{"compound": "B4P3N", "space_group": "#215", "method": "GFN1-xTB (tight binding)", "shear modulus (Hill average) [GPa]": 159.8, "Young's modulus (Hill average) [GPa]": 376.9, "elastic constant C11 [GPa]": 366.1, "elastic constant C12 [GPa]": 110.4, "elastic constant C44 [GPa]": 185.6, "Poisson's ratio (Hill average)": 0.179}
{"compound": "NaLiBa2As2", "space_group": "P-62m", "method": "PET-OMat-S (machine-learned potential)", "shear modulus (Hill average) [GPa]": 14.41, "Young's modulus (Hill average) [GPa]": 37.20, "elastic constant C11 [GPa]": 39.23, "elastic constant C12 [GPa]": 24.16, "elastic constant C13 [GPa]": 19.88, "elastic constant C33 [GPa]": 64.47}
{"compound": "Ni3Au", "space_group": "#221", "method": "EAM (force field)", "shear modulus (Hill average) [GPa]": 49.67, "Young's modulus (Hill average) [GPa]": 133.8, "elastic constant C11 [GPa]": 182.9, "elastic constant C12 [GPa]": 127.2, "elastic constant C44 [GPa]": 73.12, "Poisson's ratio (Hill average)": 0.347}
{"compound": "La2ScGa9", "space_group": "#164", "method": "PET-OMAD-S (machine-learned potential)", "shear modulus (Hill average) [GPa]": 42.54, "Young's modulus (Hill average) [GPa]": 105.7, "elastic constant C11 [GPa]": 126.9, "elastic constant C12 [GPa]": 50.36, "elastic constant C13 [GPa]": 35.01, "elastic constant C33 [GPa]": 122.6}
{"compound": "TiPtSi", "space_group": "#62", "method": "SevenNet-l3i5 (machine-learned potential)", "shear modulus (Hill average) [GPa]": 58.59, "Young's modulus (Hill average) [GPa]": 159.2}
{"compound": "Ti3Co3GeSi2", "space_group": "#189", "method": "MACE-MPA-0 (machine-learned potential)", "shear modulus (Hill average) [GPa]": 76.19, "Young's modulus (Hill average) [GPa]": 200.5, "elastic constant C11 [GPa]": 265.3, "elastic constant C12 [GPa]": 119.5, "elastic constant C13 [GPa]": 158.1, "elastic constant C33 [GPa]": 234.2}
{"compound": "In7AlAs6Sb2", "space_group": "#6", "method": "PET-OMat-S (machine-learned potential)", "shear modulus (Hill average) [GPa]": 24.04, "Young's modulus (Hill average) [GPa]": 61.42, "Poisson's ratio (Hill average)": 0.278, "Vickers hardness (empirical estimate) [GPa]": 3.630, "longitudinal speed of sound in a polycrystal [km/s]": 3.879, "transverse speed of sound in a polycrystal [km/s]": 2.152}
{"compound": "TiGe", "space_group": "#194", "method": "PET-OMAD-S (machine-learned potential)", "shear modulus (Hill average) [GPa]": 18.51, "Young's modulus (Hill average) [GPa]": 51.92, "Poisson's ratio (Hill average)": 0.403}